According to r2SCAN on HSE06 geometries, a Cd-on-Ge substitution (CdGe) in rutile GeO2 (charge -1, spin 1/2, about D2h symmetry, nucleus: Cd with 6 O at 2.07 to 2.11 Å, part of the defect and with the most spin) has a net unpaired spin inside the atomic Voronoi polyhedron of 0.184 electrons. According to r2SCAN on r2SCAN+rVV10 geometries, a surface Mo atom (bonded to 10 Mo, and to O of the adsorbate; level with the adsorbate-free surface's top heavy atom) beside intact adsorbed 2,2,6,6-tetramethyl-3,5-heptanedione (enol) on clean Mo(110) surface (surface coverage 0.65 nm⁻²) has a ground-state QTAIM charge of Mo of 0.26 e and a QTAIM charge of Mo in the presence of the core hole, including the hole's charge of -0.19 e. At the harmonic transition-state theory on rev-vdW-DF2 level, the reaction TiCpCl3* + H* → TiCpCl2* + HCl* on Al-terminated Al3Ti(110) precovered with 17.1 H per nm² (A = 1.4 nm²) (remark: this method missed its lab check on clean surfaces' barriers; the layer rearranges into a higher form than its reference, and a lower one may exist; the search may have missed a lower arrangement of the layer; may be too fast, as any rise to the separated fragments isn't counted) shows a log10 of the forward rate constant in site⁻¹ s⁻¹ at 200 °C and unit coverages of -11.2, a log10 of the forward rate constant in site⁻¹ s⁻¹ at 300 °C and unit coverages of -6.9 and a log10 of the forward rate constant in site⁻¹ s⁻¹ at 400 °C and unit coverages of -3.8. At the ωB97X-D3(BJ) level, the gas-phase PtHF5···BH3 adduct formed prior to ligand exchange to PtH2F4 and BH2F (triplet electronic state) shows a B–F distance (bond formed in the reaction) of 1.38 angstrom and a bond order (Mayer) of the B–F bond formed on going from reactants to products of 0.91. According to PBEsol, polar orthorhombic (Pca21) ZrO2 with N on 3.12% of the anion sites and compensating vacancies on 1.56% of the O sites (clamped to the polar phase's (111) plane at -2% biaxial strain, in its own lowest orientation, Zr32O61N2 cell) (remark: not checked against measurements) has an energy relative to the polar o-phase (Pca2_1) film of 0.0 meV per formula unit. At the rev-vdW-DF2 level, SiBrI2 adsorbed on Si-terminated HfSi(210) (axes b < c < a) (remark: some starts fell apart, so it may be short-lived) shows a shortest interfacial Si–Hf bond, adsorbate Si to surface Hf of 2.64 angstrom, a shortest interfacial I–Hf bond, adsorbate I to surface Hf of 2.94 angstrom, a r(Br–Si) within the adsorbate of 2.29 angstrom and a d_max(Si-I) within the adsorbate of 2.74 angstrom. According to r2SCAN, an O atom (bonded to 3 In; 3.41 Å from the defect) at an O vacancy (charge +2; the missing O was bonded to 3 In and 1 Ga; nearest metals In at 2.1 Å, Ga at 2.2 Å, In at 2.3 Å, In at 2.6 Å and Ga at 3.4 Å) in amorphous In-Ga oxide (In:Ga = 1:1) (remark: such values missed their lab check; a learned potential made the glass) has a ¹⁷O NMR quadrupolar coupling parameter C_Q of 5.37 MHz and a quadrupolar asymmetry of 0.52. At the DD-PBE0 on HSE06 geometries level, the O self-interstitial neighboring a Si-on-Hf substitution (O_i–Si_Hf) in hafnium oxide HfO2 [Pca21, #29] (charge -1, spin 1/2, about C1 symmetry, nucleus: Si with 6 O at 1.75 to 2.00 Å, part of the defect, 1.76 Å from the atom with the most spin) (remark: this charge is never the stable one; the electron may be partly the host's own; the isotropic part lacks core polarization) shows an A_iso(²⁹Si) of 17.9 MHz and an axial spin-dipolar term b of the ²⁹Si A-tensor (A∥ = a_iso + 2b) of -0.90 MHz. According to ωB97M-V//r2SCAN+rVV10, the reaction O-H* + ZrCp(NMe2)3 → O-Zr(C5H5)(NMe2)2* + HNMe2 (first ligand exchange) on Ge(100)-(2×1), OH + H on every dimer, non-alternating (all OH on the same side of the dimer row) (surface supercell of 1.28 nm²) (remark: not checked against measurements) has an adsorption energy before reaction (negative if bound) of -1.01 eV, an E_rxn (separated products vs. separated reactants) of -1.60 eV, a reaction energy from separated reactants to separated products, best site found of -1.71 eV, an E(adsorbed products) − E(separated reactants), before desorption of -2.46 eV and a desorption energy E_des (gaseous product) of 0.86 eV. According to HSE06-D3(BJ)//r2SCAN+rVV10, the etch step (*Si)SiF3 + Br2(g) → *SiBr + SiBrF3(g) (Br2 breaking the last Si-Si back bond; once the site has reacted with 2 F2) on (2×1)-reconstructed Si(100) surface with each dimer atom capped by a single F (in-plane cell area of 1.18 nm²) (remark: its k-points omit Γ, so the gap may be too wide; may include the relief of strain in an etched pit) has a calculated E_g (thin slab with surface states, after the step, any gaseous product desorbed) of 2.03 eV, an E_HOMO − E_vac of the slab (after the step, any gaseous product desorbed) of -7.16 eV and an E_LUMO − E_vac of the slab (after the step, any gaseous product desorbed) of -5.13 eV. According to G0W0@ωB97X-D3(BJ)//ωB97X-D3(BJ), gaseous SiH3(CH2tBu) (name: (neopentyl)silane) has an electron binding energy of occupied level 7, numbered downward from the highest with degenerate levels taken together of 13.9 eV, an electron binding energy of occupied level 8, numbered downward from the highest with degenerate levels taken together of 14.4 eV, an electron binding energy of occupied level 9, numbered downward from the highest with degenerate levels taken together of 15.1 eV, an electron binding energy of occupied level 10, numbered downward from the highest with degenerate levels taken together of 15.6 eV, an electron binding energy of occupied level 11, numbered downward from the highest with degenerate levels taken together of 17.3 eV and an electron binding energy of occupied level 12, numbered downward from the highest with degenerate levels taken together of 18.3 eV. According to CCSD(T)//ωB97X-D3(BJ), the gas-phase dissociative electron attachment e⁻ + MoCp(NH2)2 → Mo(NH2)2 + Cp⁻ (remark: not checked against measurements; a ground state's spin is unsure) has a thermochemical reaction threshold ΔE(0 K) of 1.69 eV. According to HSE06 (partly with r2SCAN force constants) + T-matrix and Boltzmann transport, an interstitial Al atom (Al_i) in c-BN (charge state +1, free-carrier scattering neglected, defect concentration 1 × 10²⁰ cm⁻³) (remark: the same calculation in r2SCAN missed its lab check on dopants that give free carriers; the defect's scattering is probably a little low; from a small supercell, whose images affect the defect strongly) has a κ_L at 200 K of 350 W/mK, a κ_L at 400 K of 216 W/mK and a κ_L at 600 K of 197 W/mK. At the DD-PBE0 on HSE06 geometries level, Os on Al's site in wurtzite AlN [P63mc] (charge +2, spin 1/2, about Cs symmetry, nucleus: Al with 4 N at 1.86 to 1.95 Å, 3.24 Å from the atom with the most spin, mean of 2 alike) shows an e²qQ/h of ²⁷Al of 7.05 MHz and a net unpaired spin inside the atomic Voronoi polyhedron of 0.004 electrons. According to DD-PBE0 on HSE06 geometries, vanadium (V, which isn't a vacancy) on Si's site in zinc-blende SiGe [F-43m] (an ordered alloy, charge -1, spin 1, about Td symmetry, nucleus: V with 4 Ge at 2.47 Å, part of the defect and with the most spin) (remark: not checked against measurements) has an eQV_zz/h (⁵¹V) of 0.00 MHz. According to DD-PBE0 on HSE06 geometries, an In-on-Ga substitution neighboring a Be-on-Ga substitution (InGa–BeGa) in wurtzite GaN [P63mc, #186] (charge 0, spin 1/2, about C1 symmetry, nucleus: Ga with 4 N at 1.91 to 1.94 Å, 1.94 Å from the atom with the most spin) has a ⁶⁹Ga quadrupolar coupling constant C_Q of 12.6 MHz and a net unpaired spin inside the atomic Voronoi polyhedron of -0.004 electrons. At the HSE06 level, C_O-F complex near the a-HfO2/a-InGaZnO4 interface (depth in a-InGaZnO4 = 0.9 Å, relative to interface 1) (remark: one site in one model; one charge is only metastable; the glass itself may hold the carrier; includes a wider rearrangement of the stack; this method missed its lab check) shows a thermodynamic charge-state transition energy (0/-1) measured from the valence band top of amorphous InGaZnO4 of 3.37 eV. At the ωB97M-V/SMD//B3LYP-D4 level, the aqueous oxidation of the Si-Si bond of SiH(NH2)2-SiH3 (a cluster model of silicon-rich nitride) by HO2⁻ (explicit solvation by 3 extra H2O, etchant conc. 1 M, nonconcerted oxidation, alternate mechanism to the lowest found) (remark: this method missed its lab check) shows a Gibbs energy of activation at 25 °C taken as the largest increase from the reactants or any preceding minimum of 59.9 kJ/mol. At the HSE06 level, substitutional Mg neighboring substitutional Ge (MgC–GeC) in C [Fd-3m, #227] (charge-state-specific ground-state geometry) shows a Fermi level above E_V at which the stable charge state changes between +1 and 0, for a hydrostatic volume change of -1.5% of 0.458 eV, a Fermi level above E_V at which the stable charge state changes between +1 and 0, for a hydrostatic volume change of +1.5% of 0.485 eV, an E_v-referenced +1/0 charge-state transition energy at -2% biaxial strain in the (001) plane, most favourable orientation of 0.398 eV, an E_v-referenced +1/0 charge-state transition energy at +2% biaxial strain in the (001) plane, most favourable orientation of 0.380 eV, a (+1/0) charge transition level above the VBM at -1% strain under uniaxial stress along [110], most favorable defect orientation of 0.418 eV and a (+1/0) charge transition level above the VBM at +1% strain under uniaxial stress along [110], most favorable defect orientation of 0.429 eV. At the r2SCAN level, an isolated 0.21 nm thick (110) slab of AuAl2 intermetallic [Fm-3m, #225] (1-atomic-layer slab) (remark: not checked against measurements) shows a formation energy per atom relative to the parent bulk crystal at 0 K of 1.230 eV per atom and an excess energy normalized by the nominal surface area at 0 K of 1.16 J/m2. According to r2SCAN, vanadium (V, which isn't a vacancy) on Al's site in rhombohedral LaAlO3 [R-3c] (net spin 1 μB at charge +1 and 2 μB at charge 0) (remark: such energies were too low in their lab check) has a classical (Franck-Condon) emission energy for radiative electron capture at charge +1 of 1.19 eV, a vertical photoionization energy for electron emission from charge state 0 of 3.01 eV, a vertical emission energy for recombination of a valence band hole with the defect in charge state 0 of 1.38 eV and a vertical optical transition energy for hole ionization at q = +1 of 3.20 eV. At the rev-vdW-DF2 level, C2H5 adsorbed on PF3-precovered Rh(111) with 3.0 PF3 per nm² (A = 1.01 nm²) (remark: this method missed its lab check on clean surfaces) shows an E_f (vs. CH4(g), H2(g)) of 0.87 eV and a change in E_ads with respect to the pristine surface (positive = less strongly bound) of -0.08 eV. According to r2SCAN+rVV10, the molybdenum sulfide MoS2 [P63/mmc, #194] (polytype 2H, shear plane (10-10), shear direction [-12-10], other σ_ij = 0) has an ε_⊥ (normal to the slip plane) at shear strain γ = 1.4% of 0.0 %, an ε_⊥ (normal to the slip plane) at shear strain γ = 3.5% of 0.1 %, an ε_⊥ (normal to the slip plane) at shear strain γ = 7% of 0.5 %, an ε_⊥ (normal to the slip plane) at shear strain γ = 10.5% of 1.2 % and an ε_⊥ (normal to the slip plane) at shear strain γ = 14% of 2.0 %. At the HSE06 level, an interstitial Li atom neighboring a C-on-Si substitution (Li_i–C_Si) in alpha-quartz SiO2 [P3221, #154] (charge 0, spin 1/2, about C1 symmetry, nucleus: Si with 4 O at 1.61 to 1.62 Å, 2.92 Å from the atom with the most spin) (remark: the isotropic part lacks core polarization) shows an A_iso(²⁹Si) of -12.3 MHz and an axial spin-dipolar term b of the ²⁹Si A-tensor (A∥ = a_iso + 2b) of -2.21 MHz. According to DD-PBE0, fluorine substituting for oxygen in amorphous Ga2O3 (Ga–O bond distances of 1.83, 1.93 and 1.95 Å at this oxygen site before the defect is introduced) (remark: a learned potential made the glass; not checked against measurements; one site in one model) has a Fermi level, counted upwards from the conduction band minimum, at which the ion takes two electrons and parts into a neutral O vacancy and a distant ion (charge +1) of -0.26 eV. At the r2SCAN+rVV10//rev-vdW-DF2 level, SiHCl2 on Si-terminated Mo3Si(110) with 7.4 Br atoms per nm² preadsorbed (A = 1.35 nm²) (remark: the same calculation in rev-vdW-DF2 missed its lab check on clean surfaces; an adsorbed state may be short-lived) shows a reaction energy to form it from the gases HCl, SiH4 and H2 of -0.86 eV and a change in E_ads with respect to the pristine surface (positive = less strongly bound) of 2.04 eV. At the HSE06 level, a B vacancy neighboring a C-on-As substitution (VB–CAs) in cubic BAs (charge-state-specific ground-state geometry) (remark: not checked against measurements) shows a formation energy relative to the unstrained crystal at -1.5% hydrostatic volume strain, defect charge 0 of -178 meV, a formation energy relative to the unstrained crystal at +1.5% hydrostatic volume strain, defect charge 0 of 162 meV, a ΔE_f at -2% biaxial strain in the (001) plane, lowest-energy defect orientation, q = 0 of -431 meV, a ΔE_f at +2% biaxial strain in the (001) plane, lowest-energy defect orientation, q = 0 of 266 meV, a change in defect formation energy at -1% strain under uniaxial stress along [110] for charge state 0, most favorable orientation of -135 meV and a change in defect formation energy at +1% strain under uniaxial stress along [110] for charge state 0, most favorable orientation of 31 meV. According to DD-r2SCAN, the As self-interstitial (As_i) in zinc blende GaAs (spin magnetic moments of 0 and 1 μB in charge states +1 and 0, respectively, metastable in charge state 0) (remark: one vibration describes it poorly; from an extrapolated curve; such barriers missed their lab check, and real ones can be far lower) has a Marcus barrier for conduction-band electron capture by the +1 charge state of 0.04 eV. According to ωB97M-V//ωB97X-D3(BJ), the gas-phase dissociation Se(OH)(OtBu)⁺ → Se(OH)⁺ + OtBu (remark: not checked against measurements) has a ΔE of dissociation at 0 K of 3.53 eV. According to PBEsol ΔSCF on r2SCAN+rVV10 geometries, a C atom (bonded to H and 2 C, and to 3 Co of the surface) of intact adsorbed CoCp2 on clean Co(0001) surface (surface coverage 1.19 nm⁻²) (remark: its lab check passed, but had no case like this; partly dissociated, with a bond stretched by over 18%; at best metastable, as a reacted form is lower) has a binding energy of the C 1s photoemission line (zero at the Fermi level, calibrated using one measured line) of 284.67 eV. At the HSE06 on r2SCAN geometries level, an O atom (bonded to 1 In, 1 Ga and 2 Zn at 1.88 to 2.37 Å) in non-crystalline In–Ga–Zn oxide with [In]:[Ga]:[Zn] = 1:2:1 (quenched sample no. 5, free of defects) (remark: such values missed their lab check; a learned potential made the glass) shows a ¹⁷O NMR quadrupolar coupling parameter C_Q of -2.65 MHz. According to r2SCAN+rVV10, the band of the antisymmetric C-H stretch of CH3 bonded to N (4 modes per cell) at the reacting site before the step SiMe3* → SiMe2* + Me* (earlier: SiMe3(NMe2) dissociates at its bond to NMe2) on clean Al(111) surface (simulation cell of 1.1 nm²) (remark: not checked against measurements) has an IR intensity per cell with the field normal to the surface of 11 km/mol.